First-principles data

Formula; Symmetry; Case; Theory; Result
MoSeTe; P-6m2; As substituting for Se, 1 in 8; PBE+D3(BJ); "length of lattice vector a 3.392 Å; unit-cell parameter c 12.88 Å; mean dopant-site bond length (CN = 3) 2.562 Å; change in average atomic volume -1.549 %"
Ge2SiC; R3m; substitutional Al on the Si site, site fraction 1/7; DFT-LDA; "length of lattice vector a 3.501 Å; unit-cell parameter c 18.15 Å; mean dopant-site bond length (CN = 4) 2.342 Å; change in average atomic volume -0.153 %"
AlGa4As2Sb3; P1; -; GGA-PBE; "length of lattice vector a 4.266 Å; cell parameter along the b axis 7.370 Å; unit-cell parameter c 9.516 Å; ρ 4.990 g/cm^3; mean nearest-neighbour (NN) spacing 2.569 Å; mean bond length at the As site for 4-fold coordination 2.527 Å"
PtCo3Si4; R3; substitutional Ni on the Si site (next to 6 Co, 1 Pt and 6 Si), 6.25% Ni substitution; GGA-PBEsol; "length of lattice vector a 6.318 Å; unit-cell parameter c 7.950 Å; mean dopant-site bond length (CN = 13) 2.600 Å; change in average atomic volume -0.100 %"
anatase-type zirconia; -; substitutional N on the O site, site fraction 1/20; GGA-PBEsol; "length of lattice vector a 4.013 Å; unit-cell parameter c 10.66 Å; mean dopant-site bond length (CN = 3) 2.153 Å; change in average atomic volume 0.567 %"
Ge2SbGaTe5; P3m1; substitutional Br on the Te site (next to 6 Ge), 5% Br substitution; rev-vdW-DF2; "length of lattice vector a 4.193 Å; unit-cell parameter c 16.92 Å; mean dopant-site bond length (CN = 6) 3.074 Å; change in average atomic volume 0.801 %"
Cd4S3Se; P3m1; -; GGA-PBEsol; "length of lattice vector a 4.176 Å; unit-cell parameter c 13.61 Å"
InCuNi2Sb; P3m1; -; GGA-PBEsol; "length of lattice vector a 4.155 Å; unit-cell parameter c 5.209 Å"
Cr23C6-type Ni23B6; -; substitutional Pd on the Ni site (next to 4 Ni), site fraction 1/23; GGA-PBE; "length of lattice vector a 10.48 Å; mean dopant-site bond length (CN = 4) 2.480 Å; change in average atomic volume 1.252 %"
RbK2Cl3; I4/mmm; -; GGA-PBEsol; "length of lattice vector a 4.499 Å; unit-cell parameter c 19.04 Å; ρ 2.327 g/cm^3; mean nearest-neighbour (NN) spacing 3.128 Å; minimum interatomic distance 3.101 Å"
Ga2PAs; C2; substitutional Se on the P site (site 3 of 3), site fraction 1/9; GGA-PBE; "length of lattice vector a 5.660 Å; cell parameter along the b axis 16.99 Å; unit-cell parameter c 5.662 Å; mean dopant-site bond length (CN = 4) 2.577 Å; change in average atomic volume 2.120 %"
GaIn3P3Sb; Pmm2; substitutional Sn on the In site (next to 2 P and 2 Sb), 8.33% Sn substitution; GGA-PBEsol; "length of lattice vector a 4.164 Å; cell parameter along the b axis 8.526 Å; unit-cell parameter c 5.870 Å; mean dopant-site bond length (CN = 4) 2.720 Å; change in average atomic volume 0.434 %"
Ga5InAs6; P3m1; -; r²SCAN; "length of lattice vector a 4.044 Å; unit-cell parameter c 20.06 Å"
Ni4Pt2Fe; R-3m; -; GGA-PBE; "length of lattice vector a 2.653 Å; unit-cell parameter c 43.94 Å; ρ 12.66 g/cm^3; mean nearest-neighbour (NN) spacing 2.550 Å; minimum interatomic distance 2.472 Å"
GaInPSb; R3m; substitutional Ge on the Ga site, site fraction 1/7; GGA-PBE; "length of lattice vector a 4.303 Å; unit-cell parameter c 21.36 Å; mean dopant-site bond length (CN = 4) 2.732 Å; change in average atomic volume 0.478 %"
InScN2; R-3m; -; GGA-PBEsol; "length of lattice vector a 3.248 Å; unit-cell parameter c 15.55 Å; ρ 6.583 g/cm^3; mean nearest-neighbour (NN) spacing 2.261 Å; mean bond length at the In site for 6-fold coordination 2.319 Å"